HSE06 on r2SCAN+rVV10 geometries gives t-phase Hf₀.₅Zr₀.₅O₂ (P42/nmc) with 12.5% Gd (cation-site basis) and 3.12% compensating O vacancies (O-site basis) (Hf₁₄Zr₁₄Gd₄O₆₂ SQS supercell, one configuration, matched to the polar phase's (001) plane at +2% biaxial strain, own lowest-energy orientation) (remark: not checked against measurements; the tetragonal cell is distorted, and is tetragonal only on average; 4f levels left out) a highest filled level relative to the polar Pca21 film's (aligned at the anions) of -0.02 eV and a lowest empty level relative to the polar Pca21 film's (aligned at the anions) of 0.34 eV.